DFT results

crystal  symmetry  case  method  work function [eV]
Ru3Pt(100) slab  Imm2, #44  t_film = 8.1 Å  DFT (PBEsol)  4.85